HSE06 predicts that interstitial O near the interface of amorphous La2O3 on amorphous SiO2 (2.7 Å into the amorphous La2O3 from interface 1, bonded to 2 La + 1 O at charge 0, bonded to 3 La + 1 Si at charge -2) (remark: one site in one model; a metastable level; includes a wider rearrangement of the stack; the defect moves or rebonds away from this site; not converged with the cell's size; this method missed its lab check) has a transition level above valence band of amorphous La2O3 (-1/-2) of 1.20 eV, a transition level below conduction band of amorphous La2O3 (-1/-2) of 3.52 eV, a transition level above valence band of amorphous SiO2 (-1/-2) of 3.30 eV and a transition level below conduction band of amorphous SiO2 (-1/-2) of 4.17 eV.

r²SCAN predicts that oxygen vacancy near the a-La2O3/a-HfO2 interface (3.5 Å into the amorphous La2O3 from interface 1, at a site bonded to 4 La) (remark: one site in one model; one charge is only metastable; the glass itself may hold the carrier; the defect moves or rebonds away from this site; includes a wider rearrangement of the stack; not converged with the cell's size; a lower structure may be missing; the same calculation in HSE06 missed its lab check) has a transition level above valence band of amorphous La2O3 (+2/+1) of 3.74 eV.